| formula | symmetry | method | result | measured |
|---|---|---|---|---|
| hexagonal CaScCF | P6₃mc, #186 | r2SCAN | density 2.99 g/cm³; cohesive energy 5.44 eV/atom | - |
| monoclinic CuPtMo₂S₆ | P2/m, #10 | r2SCAN+rVV10 | density 5.81 g/cm³; energy above competing phases 63 meV/atom; cohesive energy 4.76 eV/atom; states at Fermi level 0.10 per eV per atom | - |
| monoclinic SrLa₂CuO₅ | C2/m, #12 | r2SCAN | density 6.26 g/cm³; energy above competing phases 6 meV/atom; cohesive energy 5.99 eV/atom | - |
| orthorhombic Tl₄SnS₃ | Pna2₁, #33 | r2SCAN+rVV10 | density 7.78 g/cm³; energy above competing phases -1 meV/atom; cohesive energy 3.21 eV/atom | Tl4SnS3 (tetragonal, P4/ncc): density 7.84 g/cm³ |
| cubic Mn₂Sc₂SiF₆ | Fd-3m, #227 | r2SCAN+U | density 3.21 g/cm³; energy above competing phases 334 meV/atom | - |
| triclinic MgTi₃O₄ | P-1, #2 | r2SCAN+U | density 4.50 g/cm³; energy above competing phases 48 meV/atom | - |
| triclinic SrSc₂SiO₆ | P-1, #2 | r2SCAN | density 3.95 g/cm³; energy above competing phases 81 meV/atom; cohesive energy 6.64 eV/atom | - |
| monoclinic CuAl₂SbO₆ | C2/m, #12 | r2SCAN+rVV10 | density 4.41 g/cm³; energy above competing phases 205 meV/atom; cohesive energy 5.31 eV/atom | - |
| monoclinic Ca₂Gd₂O₅ | C2/m, #12 | r2SCAN | density 5.59 g/cm³; energy above competing phases 69 meV/atom; cohesive energy 6.36 eV/atom | - |
| YCo3Al2 | P6/mmm | PBEsol | density 6.19 g/cm³; states at Fermi level 0.86 per eV per atom | - |
| Fe3As2 | P-6m2 | r2SCAN+rVV10 | density 7.50 g/cm³; cohesive energy 4.19 eV/atom; states at Fermi level 0.494 per eV per atom | - |
| monoclinic Sn₃SbAs | P2₁/m, #11 | r2SCAN+rVV10 | density 6.77 g/cm³; energy above competing phases 31 meV/atom; cohesive energy 3.27 eV/atom; states at Fermi level 0.30 per eV per atom | - |
| AuTaSe | P2/m | r2SCAN+rVV10 | density 13.12 g/cm³; energy above competing phases 77 meV/atom; cohesive energy 5.40 eV/atom; states at Fermi level 0.29 per eV per atom | - |
| monoclinic BeSi₂O₅ | C2/m, #12 | r2SCAN+rVV10 | density 2.43 g/cm³; energy above competing phases 45 meV/atom; cohesive energy 6.48 eV/atom | - |
| triclinic ZrMo₂O₅ | P1, #1 | r2SCAN | density 6.27 g/cm³; energy above competing phases 128 meV/atom; cohesive energy 6.36 eV/atom; states at Fermi level 0.12 per eV per atom | - |
| monoclinic Sc₂VN₃ | C2/m, #12 | r2SCAN | density 4.84 g/cm³; energy above competing phases 54 meV/atom; cohesive energy 6.37 eV/atom; states at Fermi level 0.18 per eV per atom | - |
| rhombohedral SrCu₃ | R-3m, #166 | r2SCAN | density 5.85 g/cm³; cohesive energy 3.43 eV/atom; states at Fermi level 0.348 per eV per atom | - |
| tetragonal beryllium silicate (Be₂SiO₄) | I-4, #82 | r2SCAN | density 3.07 g/cm³; cohesive energy 6.28 eV/atom | Be2SiO4 (phenacite, R-3): density 2.96 g/cm³ (from X-ray cell) |
| hexagonal MnHfN₂ | P6₃mc, #186 | r2SCAN | density 8.83 g/cm³; energy above competing phases 9 meV/atom; cohesive energy 6.12 eV/atom | - |
| triclinic Ra₆Bi₂O₁₁ | P1, #1 | r2SCAN | density 8.59 g/cm³; energy above competing phases -51 meV/atom; cohesive energy 4.53 eV/atom | - |
| cubic Ca₈La₁₂Fe₈AgC₁₂Sb₇ | Fm-3m, #225 | r2SCAN | density 5.63 g/cm³; energy above competing phases 78 meV/atom; cohesive energy 4.99 eV/atom; states at Fermi level 0.24 per eV per atom | - |
| cubic Ti₂NbAl | Fm-3m, #225 | r2SCAN | density 5.35 g/cm³; energy above competing phases 53 meV/atom; cohesive energy 5.09 eV/atom; states at Fermi level 0.83 per eV per atom | - |
| monoclinic Ba₂SmMgN₃ | P2₁/m, #11 | r2SCAN | density 5.31 g/cm³; energy above competing phases 58 meV/atom; states at Fermi level 0.03 per eV per atom | - |
| hexagonal ScFe₆Si₆ | P6/mmm, #191 | PBEsol | density 5.89 g/cm³; energy above competing phases 76 meV/atom; states at Fermi level 0.70 per eV per atom | - |